Simulation summary

At the HISS level, Mg4SnSe2Te3 (space group R3m, #160) shows an average volume per atom of 25 A^3/atom.